Simulation summary

GeN2Zn (P-4m2), temperature: 300, grain: 20 by Boltzmann equation in PET-MAD, on a structure that the potential relaxed and DFT didn't -> average lattice thermal conductivity at 300 K for a grain size of 20 nm (BTE, machine-learning potential) 12.87 W m⁻¹ K⁻¹
La2MgO6Si (R-3), temperature: 300, grain: 20 by Boltzmann equation in PET-MAD, on a structure that the potential relaxed and DFT didn't -> average lattice thermal conductivity at 300 K for a grain size of 20 nm (BTE, machine-learning potential) 3.84 W m⁻¹ K⁻¹
GaNOZn (R3m), temperature: 300, grain: 20 by Boltzmann equation in PET-MAD, on a structure that the potential relaxed and DFT didn't -> average lattice thermal conductivity at 300 K for a grain size of 20 nm (BTE, machine-learning potential) 11.81 W m⁻¹ K⁻¹
NaS2Sc (P-3m1), temperature: 300, grain: 20 by Boltzmann equation in PET-MAD, on a structure that the potential relaxed and DFT didn't -> average lattice thermal conductivity at 300 K for a grain size of 20 nm (BTE, machine-learning potential) 3.59 W m⁻¹ K⁻¹
Al2Se4Si7Zn3 (P-4m2), temperature: 300, grain: 20 by Boltzmann equation in PET-MAD, on a structure that the potential relaxed and DFT didn't -> average lattice thermal conductivity at 300 K for a grain size of 20 nm (BTE, machine-learning potential) 3.98 W m⁻¹ K⁻¹
calcite-type BO3Sc, temperature: 300, grain: 20 by Boltzmann equation in PET-MAD, on a structure that the potential relaxed and DFT didn't -> average lattice thermal conductivity at 300 K for a grain size of 20 nm (BTE, machine-learning potential) 7.19 W m⁻¹ K⁻¹
argutite (GeO2), temperature: 300, grain: 20 by Boltzmann equation in PET-MAD, on a structure that the potential relaxed and DFT didn't -> average lattice thermal conductivity at 300 K for a grain size of 20 nm (BTE, machine-learning potential) 14.22 W m⁻¹ K⁻¹
AlAsSeZn (R3m), temperature: 300, grain: 20 by Boltzmann equation in PET-MAD, on a structure that the potential relaxed and DFT didn't -> average lattice thermal conductivity at 300 K for a grain size of 20 nm (BTE, machine-learning potential) 3.92 W m⁻¹ K⁻¹